DFT results

crystal & symmetry & system & functional & remark & result \\
\hline
CsF$_{6}$KZr & F$\bar{4}$3m, No. 216 & - & a learned potential, on a structure that the potential relaxed and DFT didn't & - & V$_{MLIP}$ (MLIP-relaxed geometry, not DFT-relaxed) 21.52 Å3/atom; E$_{f}$ (MLIP energy and geometry, not DFT-relaxed) -3.626 eV atom⁻¹; energy relative to competing phases from a machine-learning potential, on a geometry optimized with the potential but not with DFT 36 meV/atom \\
NiRe & P$\bar{6}$m2, No. 187 & - & PBE & - & magnetization M 0.00 Bohr magnetons per atom \\
K$_{2}$PtSe$_{2}$ & Immm, No. 71 & - & vdW-DF-cx & - & volume per atom 26.6 Å3/atom \\
BaPbTiO4 & P21 & - & HSE06 & - & calculated minimum direct band gap 4.36 eV \\
BaNbO$_{6}$ScSr & F$\bar{4}$3m, No. 216 & - & HSE06 & - & calculated VBM–CBM gap 4.30 eV \\
B$_{3}$MnRe$_{2}$ & Cmcm, No. 63 & non-spin-polarized & PBE & - & calculated VBM–CBM gap 0.00 eV \\
Ba$_{2}$Ni$_{3}$O$_{9}$Sr$_{2}$ & C2, No. 5 & - & r2SCAN & - & formation energy per atom -2.08 eV atom⁻¹ \\
LiMn2F6 & P42/mnm & - & PBE & - & volume per atom 11.9 Å3/atom \\
Cl$_{4}$FRb$_{2}$V & P4/mmm, No. 123 & - & r²SCAN+U & - & formation energy per atom -2.20 eV atom⁻¹ \\
L12 NbRu$_{3}$ & Pm$\bar{3}$m, No. 221 & - & r2SCAN & - & magnetization M 0.00 Bohr magnetons per atom \\
FePtO4 & P2/c & - & r2SCAN & - & formation energy per atom -0.98 eV atom⁻¹ \\
Pd2SnSb & P-6m2 & - & r2SCAN & - & D$_{calc}$ 9.27 g/cm^3; decomposition energy ΔE$_{d}$ (compound minus competing phases) -6 meV/atom; E$_{coh}$ 3.97 eV atom⁻¹; DOS(E$_{F}$) 0.35 per eV per atom \\
BiCs$_{2}$Cu & Cmcm, No. 63 & - & r2SCAN & - & formation energy per atom -0.32 eV atom⁻¹ \\
AsMnPd & F$\bar{4}$3m, No. 216 & - & PBE & - & D$_{calc}$ 7.31 g/cm^3; decomposition energy ΔE$_{d}$ (compound minus competing phases) 122 meV/atom; E$_{coh}$ 3.70 eV atom⁻¹; DOS(E$_{F}$) 0.29 per eV per atom \\
FIPd & Pca2$_{1}$, No. 29 & - & r²SCAN+rVV10 & - & formation energy per atom -0.79 eV atom⁻¹ \\
EuPb3 & Pm-3m & - & PBE & - & maximum atomic magnetic moment μ$_{max}$ 6.85 Bohr magnetons; volume magnetization μ$_{0M}$ 0.00 T; unsigned degree of spin polarisation at E$_{F}$ 0.0 %; E(lowest non-FM order) − E(FM) -16 meV per magnetic atom \\
CoMg$_{2}$O$_{3}$ & Immm, No. 71 & u: 7.9, double counting: following, kelvin: 600 & PBEsol+DMFT at 600 K with U = 7.9 eV & - & DMFT magnetic-ion character of the band-edge states (lesser of the two edge values, 0 if there is no gap or a broad band defines it) 86 % \\
Co$_{5}$Fe$_{2}$Mn$_{2}$Sn & R$\bar{3}$m, No. 166 & - & PBE & - & formation energy per atom -0.06 eV atom⁻¹ \\
TaTc3C & Pm-3m & - & r2SCAN & - & volume per atom 13.4 Å3/atom \\
AgF$_{3}$Mn & Fddd, No. 70 & - & r²SCAN+U & the magnetic order is undecided & maximum atomic magnetic moment μ$_{max}$ 4.26 Bohr magnetons; volume magnetization μ$_{0M}$ 0.72 T; E(lowest non-FM order) − E(FM) 0.0 meV per magnetic atom \\
Cs2(OH)I & P21/m & - & r²SCAN+rVV10 & - & D$_{calc}$ 4.08 g/cm^3; decomposition energy ΔE$_{d}$ (compound minus competing phases) 22 meV/atom; E$_{coh}$ 3.22 eV atom⁻¹ \\
Ca$_{9}$Mn$_{7}$O$_{48}$Tc$_{16}$ & R3, No. 146 & - & r2SCAN & - & formation energy per atom -2.11 eV atom⁻¹ \\
Ba$_{2}$CoO$_{6}$Ru & C2/m, No. 12 & - & r2SCAN & - & magnetization M 0.00 Bohr magnetons per atom \\
Pd$_{2}$RhTi & P4/mmm, No. 123 & - & r2SCAN & - & compression modulus 215 GPa \\
CuF$_{7}$MnSr & C2/c, No. 15 & - & a test of r²SCAN's magnetic order (no splitting calculated) & - & HSE06 mean altermagnetic band splitting 0.000 eV \\
NaO$_{6}$SbSrZr & F$\bar{4}$3m, No. 216 & - & r2SCAN & - & formation energy per atom -2.69 eV atom⁻¹ \\
Be$_{2}$Si$_{2}$Zr & P4/mmm, No. 123 & non-spin-polarized & r2SCAN & - & D$_{calc}$ 4.06 g/cm^3; E$_{coh}$ 4.70 eV atom⁻¹; DOS(E$_{F}$) 0.28 per eV per atom \\
BaCuFeLuO$_{5}$ & P4mm, No. 99 & - & r²SCAN+U & - & D$_{calc}$ 7.43 g/cm^3; decomposition energy ΔE$_{d}$ (compound minus competing phases) -8 meV/atom \\
NiScSi & F$\bar{4}$3m, No. 216 & - & PBE & - & magnetization M 0.00 Bohr magnetons per atom \\
Mg$_{2}$SiO$_{4}$ (magnesium orthosilicate) & Pmma, No. 51 & - & DD-r²SCANH & - & smallest vertical gap relative to the band gap E$_{g}$, both from DD-r2SCANH 0.00 eV \\
CsI$_{3}$Ni & Pm$\bar{3}$m, No. 221 & - & r²SCAN+U & - & maximum atomic magnetic moment μ$_{max}$ 1.50 Bohr magnetons; volume magnetization μ$_{0M}$ 0.00 T; E(lowest non-FM order) − E(FM) -164 meV per magnetic atom \\
MnTaV & Imma, No. 74 & - & PBEsol & the magnetic order is undecided & maximum atomic magnetic moment μ$_{max}$ 0.40 Bohr magnetons; volume magnetization μ$_{0M}$ 0.00 T; unsigned degree of spin polarisation at E$_{F}$ 0.0 %; E(lowest non-FM order) − E(FM) -2 meV per magnetic atom \\